First-principles data

| Compound | Space group | System | Functional | Remark | Substitution energy [eV] |
|---|---|---|---|---|---|
| In$_{2}$GaP$_{2}$As | P3m1, trigonal | substitutional Pb impurity at the In site (site 4 of 4), substitution level 1/12 | PBEsol | doubtful | 1.42 |
| Sc$_{2}$Ge$_{2}$Te$_{5}$ | P-3m1, trigonal | substitutional I impurity at the Te site (next to 6 Ge), substitution level 1/20 | rev-vdW-DF2 | - | 0.60 |
| Mo6AlSi | Pm-3 | As substituting for Si, 1 in 4 | PET-OMat-S (machine-learned potential) | - | 0.77 |
| alpha-PbO2-type TiO$_{2}$ | - | substitutional Pd impurity at the Ti site, substitution level 1/8 | MACE-MPA-0+D3(BJ) (machine-learned potential) | - | 8.38 |
| Fe$_{3}$O$_{4}$ | F-43m, cubic | substitutional Al impurity at the Fe site (site 1 of 3), substitution level 1/12 | PBEsol | - | -4.60 |
| ScInSi$_{2}$O$_{7}$ | C2, monoclinic | substitutional Ga impurity at the Si site, substitution level 1/6 | PBEsol | - | 5.65 |
| C15 CaAl$_{2}$ | Fd-3m, cubic | substitutional Sn impurity at the Al site, substitution level 1/16 | PBE | - | -0.15 |
| WSiGe | Cmmm, orthorhombic | substitutional Ga impurity at the Si site, substitution level 1/12 | LDA | - | 0.33 |